Computed values

## triclinic BaMo₄(PO₄)₆ [P1]
r2SCAN+U results
shear modulus: 46 GPa
Young's modulus: 110 GPa

## LaRu2Al10 [Cmcm]
r²SCAN results
shear modulus: 80 GPa
Young's modulus: 196 GPa

## tetragonal Ag₄TeS₅ [I4/m]
r2SCAN+rVV10 results
shear modulus: 25 GPa
Young's modulus: 67 GPa

## cubic Ir₃Ge₇ [Im-3m]
r²SCAN results
shear modulus: 100 GPa
Young's modulus: 249 GPa

## Tm2Ru [I4/mcm]
r²SCAN results
shear modulus: 30 GPa
Young's modulus: 82 GPa

## hexagonal AuSi [P6₃/mmc]
r²SCAN results
shear modulus: 19 GPa
Young's modulus: 54 GPa

## SnP2Se3S3 [R3]
r2SCAN+rVV10 results
shear modulus: 16 GPa
Young's modulus: 39 GPa

## cubic CuSc₅S₈ [F-43m]
r²SCAN results
shear modulus: 28 GPa
Young's modulus: 75 GPa